Simulation summary

## orthorhombic InPd2 (space group Pnma), indium 3d core state, reference: indium, in space group 139
DFT (r2SCAN) results
core-level binding energy referenced to the Fermi level: 443.63 eV
XPS binding energy shift: -0.27 eV
initial-state shift: -0.40 eV
final-state relaxation component of ΔBE: 0.13 eV